Pt2AuAl (space group P4/mmm), (001) surface by r²SCAN → surface energy per unit area 1.24 J/m^2
Bi$_{3}$Zr$_{2}$Sc$_{3}$ (0001) (space group #193) by r2SCAN+rVV10 → surface energy per unit area 1.28 J/m^2
WTiN$_{2}$ (20-21) (space group #187) by r²SCAN → surface energy per unit area 2.77 J/m^2
V$_{3}$Al$_{3}$O$_{8}$ (11-23) (space group #160) by r²SCAN → surface energy per unit area 1.89 J/m^2
(100) Cd2SiSeF6 surface (space group I-42d) by r²SCAN (remark: perhaps lowered by a distortion) → surface energy per unit area 0.39 J/m^2
TiHf$_{2}$MgN$_{4}$ (0001) (space group #187) by r²SCAN → surface energy per unit area 1.82 J/m^2
β′-MoO$_{3}$ (001) (space group #14) by r²SCAN → surface energy per unit area 0.29 J/m^2
Sn$_{2}$Rh$_{2}$Mg (0001) (space group #164) by r²SCAN → surface energy per unit area 0.90 J/m^2
Cr$_{3}$Fe$_{2}$O$_{12}$ (100) (space group #60) by r2SCAN+U+rVV10 → surface energy per unit area 0.45 J/m^2
LiCa7Mg16F48 (space group P1), (20-1) surface by r²SCAN → surface energy per unit area 0.58 J/m^2
Ru$_{2}$PtPdTe$_{8}$ (100) (space group #2) by r2SCAN+rVV10 → surface energy per unit area 0.64 J/m^2
ordered Mg$_{0.5}$Cd$_{0.5}$As$_{2}$ (010) (space group #22) by r²SCAN → surface energy per unit area 0.59 J/m^2
Ca6SnO8 (space group Fm-3m), (111) surface by r²SCAN → surface energy per unit area 1.64 J/m^2
Rb2AgVSe4 (space group Fddd), (012) surface by r2SCAN+rVV10 → surface energy per unit area 0.28 J/m^2
MgB$_{36}$N$_{36}$ (0001) (space group #164) by r2SCAN+rVV10 → surface energy per unit area 0.20 J/m^2
MgCsI$_{3}$ (21-30) (space group #194) by r2SCAN+rVV10 (remark: perhaps lowered by a distortion) → surface energy per unit area 0.19 J/m^2
Al$_{3}$CuO$_{6}$ (0001) (space group #148) by r2SCAN+U → surface energy per unit area 1.44 J/m^2
AlSc$_{4}$N$_{3}$ (010) (space group #59) by r²SCAN → surface energy per unit area 1.33 J/m^2
Pb$_{3}$Zr$_{4}$Hf$_{2}$C$_{4}$ (0001) (space group #187) by r²SCAN → surface energy per unit area 0.28 J/m^2
LuScTi4Ni8Pd10 (space group P4/mmm), (100) surface, no spin by r²SCAN → surface energy per unit area 2.16 J/m^2
Ti$_{21}$Sc$_{6}$C$_{26}$ (100) (space group #225) by PBEsol → surface energy per unit area 1.74 J/m^2
NiCu$_{2}$O$_{4}$ (010) (space group #15) by r2SCAN+U+rVV10 → surface energy per unit area 0.84 J/m^2
AlOsFeTa (111) (space group #216), ISPIN = 1 by r²SCAN (remark: may be polar) → surface energy per unit area 3.55 J/m^2
ZrSeS (space group P-3m1), (01-14) surface by r²SCAN → surface energy per unit area 0.40 J/m^2
ThSi (131) (space group #63) by r2SCAN+rVV10 → surface energy per unit area 1.52 J/m^2
Sn$_{10}$Au$_{4}$Pd$_{11}$IrSb$_{6}$ (01-11) (space group #164) by LDA → surface energy per unit area 1.03 J/m^2
TiPdSrBaO$_{6}$ (211) (space group #216) by r²SCAN (remark: may be polar) → surface energy per unit area 1.35 J/m^2
ordered K$_{0.5}$Li$_{0.5}$Ba$_{0.5}$Ca$_{0.5}$H$_{3}$ (111) (space group #216) by r²SCAN → surface energy per unit area 0.38 J/m^2
W$_{2}$Nb$_{3}$Si$_{3}$C (11-1) (space group #12) by r2SCAN+rVV10 → surface energy per unit area 2.63 J/m^2
Pb11In6SnTe12I6 (space group Cm), (201) surface by r2SCAN+rVV10 → surface energy per unit area 0.29 J/m^2
Ga$_{8}$YLa$_{7}$O$_{24}$ (101) (space group #6) by r²SCAN → surface energy per unit area 1.38 J/m^2
ordered Na$_{0.5}$Li$_{0.5}$Te$_{0.5}$S$_{1.5}$ (011) (space group #14) by r²SCAN → surface energy per unit area 0.20 J/m^2